| Formula | Case | Method | Remark | Result |
|---|---|---|---|---|
| (2×1)-reconstructed Si(100) carrying one H on every dimer atom | etch step (*Ge)2(*GeH)SiH + HCl(g) → (*Ge)(*GeH)SiHCl + *GeH (HCl breaking the Si-Ge back bond; Ge in place of three of the site's Si neighbours), 1.18 nm² cell | r²SCAN+rVV10 | other bonds change too | ΔZPE of activation from the adsorbed state -0.01 eV; ΔZPE of the transition state relative to the separated reactants 0.02 eV |
| hydroxylated α-cristobalite SiO2(101) with 4.9 single silanols per nm² | reaction O-H* + Cu(acac)2 → O-Cu(acac)* + Hacac (first ligand exchange), 1.63 nm² cell | r²SCAN+rVV10 | - | zero-point vibrational energy (ZPVE) correction to the barrier height, measured from the adsorbed state -0.04 eV; ZPE(TS) − ZPE(separated reactants) -0.04 eV; ZPE correction to the adsorption energy of the unreacted adsorbed state 0.01 eV; zero-point energy correction to the reaction energy from the separated reactants to the separated products 0.01 eV |